DFT results

At the r2SCAN+rVV10 shifted to the HSE06 gap level, triclinic C26H18F8N4O8 [#2] shows a lowest photon energy with direct absorption coefficient α_dir ≥ 1 μm⁻¹ of 4.41 eV, a theoretical absorption edge offset above E_g of 0.06 eV, a lowest photon energy with direct absorption coefficient α_dir ≥ 10 μm⁻¹ of 4.62 eV, an optical absorption coefficient for vertical transitions at a wavelength of 589 nm of 0.00 per μm and a maximum theoretical PV efficiency for a 0.5-micrometer-thick absorber (direct absorption only) of 0.0 %.